Relaxed structures from a DFT study of Mo3Si (Pm-3n); Cr3Si-type structure, in shear on (001) along [110]

They can include metastable forms, forms that only their symmetry keeps from distorting, and reference structures, such as a clean host or a free molecule. Many lattices were held, and may come from another functional.

The crystal (Mo3Si), relaxed in r2SCAN with its shear strain held at 1.4% and its other strains free:
{"group": "C2/c", "cell": {"a": 6.908, "b": 6.908, "c": 4.886, "beta": 90.8}, "sites": [["Mo", "4e", 0, 0.4998, 0.25], ["Mo", "8f", 0.125, 0.125, 0.0002], ["Si", "4d", 0.25, 0.25, 0.5]]}

The crystal (Mo3Si), relaxed in r2SCAN with its shear strain held at 3.5% and its other strains free:
{"group": "C2/c", "cell": {"a": 6.908, "b": 6.908, "c": 4.89, "beta": 92.0}, "sites": [["Mo", "4e", 0, 0.4994, 0.25], ["Mo", "8f", 0.125, 0.125, 0.0006], ["Si", "4d", 0.25, 0.25, 0.5]]}

The crystal (Mo3Si), relaxed in r2SCAN with its shear strain held at 7% and its other strains free:
{"group": "C2/c", "cell": {"a": 6.907, "b": 6.907, "c": 4.906, "beta": 94.0}, "sites": [["Mo", "4e", 0, 0.4989, 0.25], ["Mo", "8f", 0.125, 0.1251, 0.0012], ["Si", "4d", 0.25, 0.25, 0.5]]}

The crystal (Mo3Si), relaxed in r2SCAN with its shear strain held at 10.5% and its other strains free:
{"group": "C2/c", "cell": {"a": 6.907, "b": 6.907, "c": 4.933, "beta": 95.97}, "sites": [["Mo", "4e", 0, 0.0015, 0.25], ["Mo", "8f", 0.125, 0.3748, 0.0017], ["Si", "4d", 0.25, 0.25, 0.5]]}

The crystal (Mo3Si), relaxed in r2SCAN with its shear strain held at 14% and its other strains free:
{"group": "C2/c", "cell": {"a": 6.908, "b": 6.908, "c": 4.969, "beta": 97.91}, "sites": [["Mo", "4e", 0, 0.0019, 0.75], ["Mo", "8f", 0.125, 0.3746, 0.5026], ["Si", "4c", 0.25, 0.25, 0]]}

The crystal (Mo3Si), relaxed in r2SCAN with its shear strain held at 17.5% and its other strains free:
{"group": "C2/c", "cell": {"a": 6.908, "b": 6.911, "c": 5.016, "beta": 99.81}, "sites": [["Mo", "4e", 0, 0.4976, 0.25], ["Mo", "8f", 0.1248, 0.1257, 0.0038], ["Si", "4d", 0.25, 0.25, 0.5]]}

The crystal (Mo3Si), relaxed in r2SCAN with its shear strain held at 21% and its other strains free:
{"group": "C2/c", "cell": {"a": 6.905, "b": 6.916, "c": 5.073, "beta": 101.67}, "sites": [["Mo", "4e", 0, 0.497, 0.25], ["Mo", "8f", 0.1245, 0.126, 0.0053], ["Si", "4d", 0.25, 0.25, 0.5]]}

The crystal (Mo3Si), relaxed in r2SCAN with its shear strain held at 24.5% and its other strains free:
{"group": "C2/c", "cell": {"a": 6.905, "b": 6.918, "c": 5.139, "beta": 103.47}, "sites": [["Mo", "4e", 0, 0.4965, 0.25], ["Mo", "8f", 0.1241, 0.1261, 0.0061], ["Si", "4d", 0.25, 0.25, 0.5]]}

The crystal (Mo3Si), relaxed in r2SCAN with its shear strain held at 31.5% and its other strains free:
{"group": "C2/c", "cell": {"a": 6.932, "b": 6.888, "c": 5.305, "beta": 106.86}, "sites": [["Mo", "4e", 0, 0.0043, 0.75], ["Mo", "8f", 0.1236, 0.3747, 0.5048], ["Si", "4c", 0.25, 0.25, 0]]}

The crystal (Mo3Si), relaxed in r2SCAN with its shear strain held at 35% and its other strains free:
{"group": "C2/c", "cell": {"a": 6.941, "b": 6.858, "c": 5.422, "beta": 108.38}, "sites": [["Mo", "4e", 0, 0.0062, 0.25], ["Mo", "8f", 0.1232, 0.3773, 0.996], ["Si", "4d", 0.25, 0.25, 0.5]]}

The crystal (Mo3Si), relaxed in r2SCAN with its shear strain held at 28% and its other strains free:
{"group": "C2/c", "cell": {"a": 6.914, "b": 6.907, "c": 5.217, "beta": 105.2}, "sites": [["Mo", "4e", 0, 0.004, 0.75], ["Mo", "8f", 0.124, 0.3742, 0.5062], ["Si", "4c", 0.25, 0.25, 0]]}

The crystal (Mo3Si), relaxed in PBEsol with its shear strain held at 1.4% and its other strains free:
{"group": "C2/c", "cell": {"a": 6.877, "b": 6.877, "c": 4.863, "beta": 90.8}, "sites": [["Mo", "4e", 0, 0.4998, 0.75], ["Mo", "8f", 0.125, 0.125, 0.5002], ["Si", "4c", 0.25, 0.25, 0]]}

The crystal (Mo3Si), relaxed in PBEsol with its shear strain held at 3.5% and its other strains free:
{"group": "C2/c", "cell": {"a": 6.877, "b": 6.877, "c": 4.868, "beta": 92.0}, "sites": [["Mo", "4e", 0, 0.0006, 0.25], ["Mo", "8f", 0.125, 0.375, 0.0006], ["Si", "4d", 0.25, 0.25, 0.5]]}

The crystal (Mo3Si), relaxed in PBEsol with its shear strain held at 7% and its other strains free:
{"group": "C2/c", "cell": {"a": 6.877, "b": 6.876, "c": 4.884, "beta": 94.0}, "sites": [["Mo", "4e", 0, 0.0012, 0.25], ["Mo", "8f", 0.125, 0.3749, 0.0012], ["Si", "4d", 0.25, 0.25, 0.5]]}

The crystal (Mo3Si), relaxed in PBEsol with its shear strain held at 10.5% and its other strains free:
{"group": "C2/c", "cell": {"a": 6.877, "b": 6.875, "c": 4.909, "beta": 95.97}, "sites": [["Mo", "4e", 0, 0.0015, 0.75], ["Mo", "8f", 0.125, 0.3748, 0.5017], ["Si", "4c", 0.25, 0.25, 0]]}

The crystal (Mo3Si), relaxed in PBEsol with its shear strain held at 14% and its other strains free:
{"group": "C2/c", "cell": {"a": 6.879, "b": 6.875, "c": 4.945, "beta": 97.91}, "sites": [["Mo", "4e", 0, 0.0019, 0.25], ["Mo", "8f", 0.125, 0.3746, 0.0024], ["Si", "4d", 0.25, 0.25, 0.5]]}

The crystal (Mo3Si), relaxed in PBEsol with its shear strain held at 17.5% and its other strains free:
{"group": "C2/c", "cell": {"a": 6.88, "b": 6.877, "c": 4.991, "beta": 99.82}, "sites": [["Mo", "4e", 0, 0.0024, 0.25], ["Mo", "8f", 0.1248, 0.3743, 0.0036], ["Si", "4d", 0.25, 0.25, 0.5]]}

The crystal (Mo3Si), relaxed in PBEsol with its shear strain held at 21% and its other strains free:
{"group": "C2/c", "cell": {"a": 6.879, "b": 6.879, "c": 5.049, "beta": 101.67}, "sites": [["Mo", "4e", 0, 0.497, 0.25], ["Mo", "8f", 0.1245, 0.126, 0.005], ["Si", "4d", 0.25, 0.25, 0.5]]}

The crystal (Mo3Si), relaxed in PBEsol with its shear strain held at 24.5% and its other strains free:
{"group": "C2/c", "cell": {"a": 6.88, "b": 6.877, "c": 5.115, "beta": 103.47}, "sites": [["Mo", "4e", 0, 0.0034, 0.25], ["Mo", "8f", 0.1241, 0.3739, 0.0056], ["Si", "4d", 0.25, 0.25, 0.5]]}

The crystal (Mo3Si), relaxed in PBEsol with its shear strain held at 31.5% and its other strains free:
{"group": "C2/c", "cell": {"a": 6.904, "b": 6.819, "c": 5.306, "beta": 106.78}, "sites": [["Mo", "4e", 0, 0.0049, 0.25], ["Mo", "8f", 0.1241, 0.3764, 0.9983], ["Si", "4d", 0.25, 0.25, 0.5]]}

The crystal (Mo3Si), relaxed in PBEsol with its shear strain held at 28% and its other strains free:
{"group": "C2/c", "cell": {"a": 6.892, "b": 6.859, "c": 5.194, "beta": 105.2}, "sites": [["Mo", "4e", 0, 0.0038, 0.25], ["Mo", "8f", 0.1241, 0.3742, 0.005], ["Si", "4d", 0.25, 0.25, 0.5]]}

The crystal (Mo3Si), relaxed in RPBE with its shear strain held at 1.4% and its other strains free:
{"group": "C2/c", "cell": {"a": 6.968, "b": 6.968, "c": 4.928, "beta": 90.8}, "sites": [["Mo", "4e", 0, 0.4998, 0.25], ["Mo", "8f", 0.125, 0.125, 0.0002], ["Si", "4d", 0.25, 0.25, 0.5]]}

The crystal (Mo3Si), relaxed in RPBE with its shear strain held at 3.5% and its other strains free:
{"group": "C2/c", "cell": {"a": 6.969, "b": 6.968, "c": 4.933, "beta": 92.0}, "sites": [["Mo", "4e", 0, 0.0006, 0.75], ["Mo", "8f", 0.125, 0.375, 0.5006], ["Si", "4c", 0.25, 0.25, 0]]}

The crystal (Mo3Si), relaxed in RPBE with its shear strain held at 7% and its other strains free:
{"group": "C2/c", "cell": {"a": 6.969, "b": 6.967, "c": 4.949, "beta": 94.0}, "sites": [["Mo", "4e", 0, 0.0012, 0.25], ["Mo", "8f", 0.125, 0.3749, 0.0012], ["Si", "4d", 0.25, 0.25, 0.5]]}

The crystal (Mo3Si), relaxed in RPBE with its shear strain held at 10.5% and its other strains free:
{"group": "C2/c", "cell": {"a": 6.969, "b": 6.966, "c": 4.976, "beta": 95.97}, "sites": [["Mo", "4e", 0, 0.0017, 0.75], ["Mo", "8f", 0.125, 0.3748, 0.5019], ["Si", "4c", 0.25, 0.25, 0]]}

The crystal (Mo3Si), relaxed in RPBE with its shear strain held at 14% and its other strains free:
{"group": "C2/c", "cell": {"a": 6.971, "b": 6.967, "c": 5.013, "beta": 97.91}, "sites": [["Mo", "4e", 0, 0.0022, 0.25], ["Mo", "8f", 0.1249, 0.3746, 0.0028], ["Si", "4d", 0.25, 0.25, 0.5]]}

The crystal (Mo3Si), relaxed in RPBE with its shear strain held at 17.5% and its other strains free:
{"group": "C2/c", "cell": {"a": 6.972, "b": 6.969, "c": 5.061, "beta": 99.81}, "sites": [["Mo", "4e", 0, 0.0027, 0.25], ["Mo", "8f", 0.1247, 0.3743, 0.0041], ["Si", "4d", 0.25, 0.25, 0.5]]}

The crystal (Mo3Si), relaxed in RPBE with its shear strain held at 21% and its other strains free:
{"group": "C2/c", "cell": {"a": 6.971, "b": 6.972, "c": 5.12, "beta": 101.66}, "sites": [["Mo", "4e", 0, 0.4967, 0.25], ["Mo", "8f", 0.1243, 0.126, 0.0056], ["Si", "4d", 0.25, 0.25, 0.5]]}

The crystal (Mo3Si), relaxed in RPBE with its shear strain held at 24.5% and its other strains free:
{"group": "C2/c", "cell": {"a": 6.973, "b": 6.971, "c": 5.188, "beta": 103.46}, "sites": [["Mo", "4e", 0, 0.0037, 0.75], ["Mo", "8f", 0.124, 0.3739, 0.5063], ["Si", "4c", 0.25, 0.25, 0]]}

The crystal (Mo3Si), relaxed in RPBE with its shear strain held at 31.5% and its other strains free:
{"group": "C2/c", "cell": {"a": 7.0, "b": 6.909, "c": 5.385, "beta": 106.75}, "sites": [["Mo", "4e", 0, 0.0057, 0.75], ["Mo", "8f", 0.124, 0.3768, 0.4984], ["Si", "4c", 0.25, 0.25, 0]]}

The crystal (Mo3Si), relaxed in RPBE with its shear strain held at 28% and its other strains free:
{"group": "C2/c", "cell": {"a": 6.987, "b": 6.953, "c": 5.269, "beta": 105.18}, "sites": [["Mo", "4e", 0, 0.0043, 0.25], ["Mo", "8f", 0.1239, 0.3744, 0.0059], ["Si", "4d", 0.25, 0.25, 0.5]]}
